crystal  case  functional  remark  C_Q(¹⁷O) [MHz]  η (EFG)
amorphous InGaZnO4  O atom (neighbours Ga at 1.88 Å (which has 4 O), Zn at 1.97 Å (4 O), In at 2.06 Å (4 O); 2.78 Å from the defect) at an O vacancy (charge +2; the missing O was bonded to 3 In and 1 Ga; nearest metals Ga at 2.1 Å, In at 2.3 Å, In at 2.4 Å, In at 2.5 Å and Zn at 3.1 Å)  r²SCAN  such values missed their lab check; a learned potential made the glass; includes a lasting rearrangement of the glass; the sign means little, as η is near 1  -3.85  0.93